Formula  Space group  Case  Method  Result
Sn4SiGe3  Cm  +1% uniaxial strain along [001]  SOGGA  lowest Γ-point phonon frequency excluding acoustic modes (imaginary reported as negative) 31.72 cm⁻¹
monoclinic barium bismuthate  C2/m, no. 12  -  DFT-PBEsol  lowest Γ-point phonon frequency excluding acoustic modes (imaginary reported as negative) 49.26 cm⁻¹
Mg₂RhSr  R3m, no. 160  -  SevenNet-l3i5 (machine-learned potential)  lowest Γ-point phonon frequency excluding acoustic modes (imaginary reported as negative) 78.91 cm⁻¹
L12 Fe₃Ga  Pm3̄m, no. 221  applied [001]–[110] shear of +4.5%  PET-OMat-S (machine-learned potential)  lowest Γ-point phonon frequency excluding acoustic modes (imaginary reported as negative) 180.1 cm⁻¹
magnesium germanium nitride  R3̄m, no. 166  under biaxial strain of -1.5% in the (101̄0) plane  DFT-PBEsol  lowest Γ-point phonon frequency excluding acoustic modes (imaginary reported as negative) 216.1 cm⁻¹; average lattice thermal conductivity at 300 K 23.01 W/(m·K); basal-plane (⊥ c) lattice thermal conductivity at T = 300 K 25.35 W/(m·K); κ_ph ∥ c at 300 K 18.33 W/(m·K); Tr(κ_L)/3 at 300 K with zero isotopic mass variance 24.50 W/(m·K)
CaIr₂Zr  P4/mmm, no. 123  -  DFT-PBEsol  lowest Γ-point phonon frequency excluding acoustic modes (imaginary reported as negative) 88.25 cm⁻¹
Cd₅S₂Se₃  R3̄m, no. 166  -  DFT-r2SCAN  lowest Γ-point phonon frequency excluding acoustic modes (imaginary reported as negative) 30.56 cm⁻¹
SnPb2CGe2  I-4m2  -  DFT-PBEsol  lowest Γ-point phonon frequency excluding acoustic modes (imaginary reported as negative) 33.87 cm⁻¹
Mg₄NaSb₃  R3̄m, no. 166  -  DFT-PBEsol  lowest Γ-point phonon frequency excluding acoustic modes (imaginary reported as negative) 51.35 cm⁻¹
CGa₂S  I4̄2d, no. 122  under biaxial strain of -2.4% in the (100) plane  DFT-PBEsol  lowest Γ-point phonon frequency excluding acoustic modes (imaginary reported as negative) 111.1 cm⁻¹; mean electronic dielectric constant ε_∞ 7.937; mean long-wavelength refractive index 2.817
BiGaS₄  Cmmm, no. 65  -  DFT-HSE06  lowest Γ-point phonon frequency excluding acoustic modes (imaginary reported as negative) -100.4 cm⁻¹
potassium yttrium tetrafluoride  P4/mmm, no. 123  -  DFT-r2SCAN  lowest Γ-point phonon frequency excluding acoustic modes (imaginary reported as negative) 135.2 cm⁻¹; average lattice thermal conductivity at 300 K 5.582 W/(m·K); basal-plane (⊥ c) lattice thermal conductivity at T = 300 K 6.762 W/(m·K); κ_ph ∥ c at 300 K 3.223 W/(m·K); Tr(κ_L)/3 at 300 K with zero isotopic mass variance 5.590 W/(m·K)